First-principles data

formula & space group & system & method & remark & result \\
\hline
amorphous indium gallium zinc oxide with an atomic ratio of In:Ga:Zn = 1:2:1 & - & O atom (of a hydroxyl; neighbours Ga at 2.03 Å (which has 5 O), Ga at 2.05 Å (5 O), Zn at 2.22 Å (5 O); H at 0.981 Å; 0.98 Å from the defect) at interstitial H (charge +1; as a hydroxyl; nearest metals Ga at 2.4 Å, Ga at 2.4 Å, Zn at 2.4 Å, Ga at 2.7 Å and Zn at 2.9 Å), broadened by 1 eV, energy scale aligned to the experimental peak of ZnO & r2SCAN with half a core hole & such values missed their lab check; a learned potential made the glass & oxygen K-edge photoabsorption onset (defined by σ reaching 0.25 Mb) 533.64 eV; normalized first moment of the O K-edge XAS spectrum over 528–548 eV 540.40 eV; E$_{peak}$ (O K-edge XAS, peak 1 of 3) 535.3 eV; O K-edge absorption peak energy (2nd of 3 peaks) 539.1 eV; photon energy at the 3rd of 3 O K-edge absorption maxima 541.5 eV \\
m-ZrO$_2$ & - & vacant O site next to a Mg atom occupying a Zr lattice site (VO–MgZr), most stable configuration of each charge state & HSE06 hybrid DFT & not checked against measurements & lowest principal value of the force dipole tensor at defect charge q = -2, Fermi level at the top of the valence band (positive when it dilates the crystal) -6.5 eV; intermediate principal value of the elastic dipole tensor (positive = expansive) for charge state -2, Fermi level at the VBM -2.1 eV; largest principal elastic dipole component, q = -2, Fermi level referenced to and set at the VBM (positive sign for lattice dilation) 5.6 eV \\
bare Cu(111) & - & ordered monolayer of the alkyne C12H5F17 (R-C≡CH → RCC* + ½ H2, R = 1H,1H,2H,2H-perfluorodecyl), 3.04 molecules per nm², 1 per cell & optB88-vdW on rev-vdW-DF2 geometries & not checked against measurements; noisy by about 0.05 eV & WF of the uncoated surface 5.06 eV \\
substitutional Pt at the Ni site 0.7 Å below the Si-terminated NiSi$_2$(111) surface & - & - & BEEF-vdW on rescaled rev-vdW-DF2 geometries & the same calculation in rev-vdW-DF2 missed its lab check on pure metals & incorporation energy of Pt in place of Ni with respect to crystalline Pt and ferromagnetic crystalline Ni -0.07 eV; ΔE$_{seg}$ (this site minus the equivalent site at 3.8 Å depth) -0.13 eV \\
gaseous MoOCl(OtBu) & - & name: (tert-butoxo)chlorooxomolybdenum & PBE0-D3(BJ)//ωB97X-D3(BJ) & the singlet is spin-contaminated, so the true gap may differ much & E$_{el}$(S = 0) − E$_{el}$(S = 1) 0.23 eV \\
La2Al3Ge4 & Cmce & r2SCAN structure, axes a < c < b & r2SCAN + spin-orbit coupling & - & average carrier speed at the Fermi level 6.14 ×10⁵ m/s \\
gas-phase protolysis MnCp2 + N2H4 → Mn(NH2NH)Cp + CpH & - & - & PW6B95-D3(BJ)//ωB97X-D3(BJ) & the same calculation in ωB97M-V missed its lab check on transition metals' reaction enthalpies; a ground state's spin is unsure & enthalpy of reaction at 298 K 86.2 kJ mol⁻¹ \\
W(CO)$_6$ on an amorphous SiO$_2$ film surface with [OH] = 4.1 nm⁻² & - & non-dissociative adsorption, θ = 0.69 nm⁻² & ωB97M-V//r2SCAN+rVV10 & the same calculation in r2SCAN+rVV10 missed its lab check; one small patch, and a learned potential made the glass; the surface is metastable, as it has a lower form & ΔE$_{ads}$ (negative means binding) -0.79 eV \\
Ta$_2$C & P$\bar{3}$m1, no. 164 & vacancy-mediated migration of Ru, Ta-site substitutional–vacancy pair, vacancy also on the Ta site & r2SCAN meta-GGA & this method missed its lab check; a structure wasn't relaxed in its final electronic state & activation energy for diffusion with a frozen-in vacancy concentration 2.70 eV \\
diamond cubic Si & Fd-3m & Gd on Si's site, charge +1, Gd relaxed off the site, no free-carrier scattering, 1e20 defects/cm³ & r2SCAN + T-matrix and Boltzmann transport & this method missed its lab check on dopants that give free carriers & mode-averaged phonon-defect scattering rate at ν = 1 THz 2.8 ns⁻¹; mode-averaged phonon-defect scattering rate at ν = 1.5 THz 36 ns⁻¹; mode-averaged phonon-defect scattering rate at ν = 2 THz 260 ns⁻¹; mode-averaged phonon-defect scattering rate at ν = 3 THz 72 ns⁻¹; mode-averaged phonon-defect scattering rate at ν = 4 THz 180 ns⁻¹; mode-averaged phonon-defect scattering rate at ν = 6 THz 160 ns⁻¹ \\
gas-phase reaction Co(EtCp)2 → Co(EtCp) + EtCp & - & - & ωB97M-V//PBE0-D3(BJ) & not checked against measurements; a ground state's spin is unsure & reaction enthalpy at 298 K 352.4 kJ mol⁻¹ \\
the gas-phase dissociation GeCl2(NH2)2 → GeCl(NH2)2 + Cl & - & - & CCSD(T)//ωB97X-D3(BJ) & not checked against measurements & bond dissociation energy D_0 4.16 eV \\
reaction Ru(cymene)(chd)* → Ru(cyclo[C(CH(CH3)2)CHCHC(CH2)CHCH])(chd)* + H* on Ru(0001) precovered with 5.0 H per nm² & - & 1.59 nm² cell, chd: 1,3-cyclohexadiene, cymene: p-cymene & rev-vdW-DF2 & the search may have missed a lower arrangement of the layer & carbon-hydrogen distance in the activated complex (bond being broken) 1.41 angstrom; TS imaginary mode frequency with a frozen slab (absolute value) 790 cm-1; net QTAIM charge on the adsorbate in the transition state -0.14 e; ZPE correction to E$_a$,fwd -0.12 eV \\
P-doped SiGe (F-43m, 3.7×10²⁰ cm⁻³, 1.56% of Ge sites substituted) & - & ordered alloy, periodically repeated neutral dopants, lattice constants fixed at the undoped r2SCAN values, no SOC & r2SCAN meta-GGA & not checked against measurements & doping-induced valence band edge shift (aligned at the host cores) -0.028 eV; band-unfolding weight of the VBM state 99 %; P share of the VB edge 0.5 %; doping-induced conduction band edge shift (aligned at the host cores) -0.045 eV; spectral weight retained by the conduction band edge 97 %; P character of the CBM 2.7 % \\
the gas-phase reaction Ru(dmbd)(CO)2 + Si(NH2)4 → RuH(NHSi(NH2)3)(dmbd)(CO)2 & - & second reactant: a molecular model of an amino group; surface modeled: silicon nitride; dmbd: 2,3-dimethylbutadiene & ωB97X-D3(BJ) & the new group bends back onto the metal, which a surface may not allow; the path may end in a higher isomer of the product & Hirshfeld charge of the ruthenium atom in the product 0.32 e \\
chlorine loss from adsorbed CH$_3$Cl (CH$_3$Cl* → CH$_3$* + Cl*) on the Si/Ti-terminated C54-TiSi$_2$(131) slab with bulk axes a < b < c & - & - & harmonic transition-state theory on RPBE//rev-vdW-DF2 & - & log10(k$_f$/s⁻¹) at 200 °C 8.6; log10(k$_f$/s⁻¹) at 300 °C 9.6; log10(k$_f$/s⁻¹) at 400 °C 10.2; log10(k$_{rev}$/s⁻¹) at 300 °C, per site at unit coverages -4.9; log10 of the reactive sticking probability at 300 °C -2.9 \\
Cu_Mo in free-standing monolayer 2H-MoTe$_2$ & - & - & HSE06 hybrid DFT & such values missed their lab check & (-1/0) acceptor level above the valence band 0.86 eV; (-1/0) acceptor level below the conduction band 0.71 eV; charge-state transition energy E(0/-1) on the absolute vacuum scale -4.36 eV \\
adsorbate-free TiN(100) paired with non-crystalline SiO$_2$ bearing 4.1 OH per square nanometre & - & initial uptake of (2,4-dimethylpentadienyl)(ethylcyclopentadienyl)ruthenium after the inhibitor acetylacetone (enol) (100 Pa; a full layer wherever it stays), under 10 Pa of precursor & transition-state theory on rev-vdW-DF2//r2SCAN+rVV10 (no better than guessing on published processes) & this method missed its lab check on sticking probabilities; first steps on ideal surfaces, not a film's selectivity; one patch of a glass that a learned potential made; the limits are for a further step that takes 1 s or no time; the slab has a lower form; this approach missed its lab check on selectivity; uptake on SiO2 is rough; uptake on TiN(100) is rough & lower bound of log10 of the TiN(100)-to-SiO$_2$ uptake-rate ratio at 150 °C -67.5; upper-bound log10 uptake-rate ratio TiN(100)/SiO$_2$ at 150 °C -58.1 \\
gaseous GaH2(NH2) & - & name: amidodihydridogallium & ωB97M-V//ωB97X-D3(BJ) & - & weight of N-centered 2p orbitals in the vertical-ionization hole orbital 90 %; weight of Ga-centered 4p orbitals in the vertical-ionization hole orbital 8 %; RMS radius of the orbital vacated by vertical ionization 1.1 angstrom \\
amorphous Si2N2O with 1.7 NH2, 3.4 OH and 3.4 NH per nm² & - & reaction N-H* + AsH3 → N-AsH2* + H2, 1.18 nm² cell, gas at 10 Pa & transition-state theory on rev-vdW-DF2//r2SCAN+rVV10 & this method missed its lab check on sticking probabilities; its edge-sharing tetrahedra may be unusually reactive; one patch of a glass that a learned potential made; the slab has a lower form; with estimated vibrations & common logarithm of the forward reaction rate coefficient (per second, from the adsorbed state) at 250 °C -8.3 \\
O_i in a-In-Ga-Zn-O (In:Ga:Zn = 10:1:1) & - & site whose q = 0 optimized structure is a peroxide, cation distances 2.23 and 2.25 Å (both In) for one O, 1.97 Å (Zn), 2.26 Å (In) and 2.41 Å (In) for the other & r2SCAN meta-GGA & a learned potential made the glass; not checked against measurements, and a related check on crystals missed; the RPA puts such levels lower in energy; one site in one model & (-2/0) transition level below the conduction band 0.28 eV \\
In-Zn-O in the amorphous phase (In:Zn at. ratio 1:1) & - & O atom (of a hydroxyl; neighbours Zn at 2.04 Å (which has 4 O), Zn at 2.05 Å (4 O), In at 2.24 Å (6 O); H at 0.970 Å; 0.97 Å from the defect) at interstitial H (charge +1; as a hydroxyl; nearest metals Zn at 2.5 Å, Zn at 2.5 Å, In at 2.8 Å, In at 2.9 Å and In at 3.1 Å), broadened by 1 eV, energy scale aligned to the experimental peak of ZnO & r2SCAN with half a core hole & not checked against measurements; a learned potential made the glass & maximum cross-section σ$_{max}$ of the 1st of 2 O K-edge absorption peaks 1.45 Mb; O K-edge absorption cross section at the 2nd of 2 peaks 0.51 Mb \\
gas-phase conversion of MoF$_6$ to Mo(NH$_2$NH)F$_5$ via protonolysis by N$_2$H$_4$ with release of HF & - & - & transition-state theory with Eckart tunneling on CCSD(T)//ωB97X-D3(BJ) & the same calculation in ωB97M-V missed its lab check on rates; its basis overbinds saddles with such heavy atoms, so the barrier is probably too low & log10 k at 100 °C (high-pressure limit, k in cm³ molecule⁻¹ s⁻¹) -17.5; log10 k at 200 °C (high-pressure limit, k in cm³ molecule⁻¹ s⁻¹) -16.7; log10 k at 300 °C (high-pressure limit, k in cm³ molecule⁻¹ s⁻¹) -16.2; log10 k at 400 °C (high-pressure limit, k in cm³ molecule⁻¹ s⁻¹) -15.8 \\
gaseous MoH(OH)Cl4 & - & - & ωB97X-D3(BJ) & - & net dipole moment 0.21 D \\